First-principles data

With GGA-PBEsol, we obtain for a fluorine interstitial defect in Zr3Al3C5 (P6_3/mmc, No. 194) a partial atomic volume of a single added F atom of 7.5 Å³ and a total magnetic moment of the cell with one extra F atom relative to the pristine cell of 0.00 μB.